DFT results

InGaZnO4 (amorphous), Ga atom (bonded to 4 O; 2.50 Å from the defect) at an O vacancy holding one H (charge -1; as H on metal; the missing O was bonded to 1 In, 1 Ga and 1 Zn; nearest metals Zn at 2.0 Å, In at 2.1 Å, Ga at 2.2 Å, Ga at 2.6 Å and Ga at 2.9 Å) by LAK on r2SCAN geometries (remark: such values missed their lab check; a learned potential made the glass; it may ionize in a larger cell; metals trap two of the electrons, and in HSE06 such forms are almost never as stable as charge +1) => ⁷¹Ga quadrupole coupling C_Q (eQV_zz/h) -17.2 MHz